Task: estimate the r2SCAN-D4//PBE0-D3(BJ) result for the gas-phase reaction Mo(NEt2)5 → MoH(NEt2)4 + EtN=CHMe (remark: not checked against measurements).
Answer: enthalpy change of the reaction at 298 K 82.5 kJ/mol